Simulation summary

compound & space group & case & theory & result \\
\hline
CrSrNaO3 & Cmce & - & PBE+U & largest single-site spin moment (m_max) 2.820 μ_B \\
ordered Sc0.5In0.5N & R-3m & (0001) in-plane biaxial strain of +2% & PBE & volume per atom 12.6 A^3/atom \\